formula, case, functional, remark, result
"substrate-free Hf0.5Zr0.5O2 film with a thickness of 6 cation layers, cut parallel to the (100) plane of the polar Pca21 crystal", "polar axis c, Hf and Zr in alternate planes, with 2 HCl taken up on each face per 26 Å² cell", HSE06 on r2SCAN+rVV10 geometries, this method missed its lab check; sensitive to the arrangement of H; the k-mesh can miss a band edge, "ionisation energy (from the bulk band edge, polarization's positive face) 9.45 eV; ionisation energy (from the bulk band edge, polarization's negative face) 9.69 eV"
a free-standing (110) film of 6 cation layers cut from tetragonal (P42/nmc) ZrO2, "indexed on a 3.6 × 3.6 × 5.2 Å cell, bare", r2SCAN+rVV10, not checked against measurements; it may have no barrier to the lower form; only metastable; the k-mesh can miss a band edge, ionisation energy (mean of both faces) 7.42 eV; electron affinity (mean of both faces) 3.80 eV; calculated band gap (counting any surface states) 3.6 eV
"m-HfO2 (111) slab in vacuum (P21/c, 5 cation layers)", with 5 H2O taken up on each face per 49 Å² cell, one-shot HSE06 on r2SCAN+rVV10 orbitals and geometries, not checked against measurements; some molecules are loosely bound and turn easily; sensitive to the arrangement of H; the k-mesh can miss a band edge, ionisation energy (mean of both faces) 6.12 eV; electron affinity (mean of both faces) 0.41 eV; calculated band gap (counting any surface states) 5.7 eV